DFT results

When AgPd2Cr in P4/mmm, no. 123 (at p = 4 GPa) is calculated with HSE06, the calculated electronic band gap is 0.0 eV.
We ran PBEsol on ordered MgTe0.2Se0.8 in Immm, no. 71 (remark: doubtful) and found that its average electron effective mass is 0.28 m0.